## TaNi (R-3m, rhombohedral)
r²SCAN, from the Fermi surface results
mean plasma energy ħω_p: 1.84 eV

## Ta<sub>2</sub>W<sub>3</sub>Au<sub>2</sub> (I4/mmm, tetragonal)
DFT-PBEsol results
total magnetic moment per atom: 0.0 Bohr magnetons per atom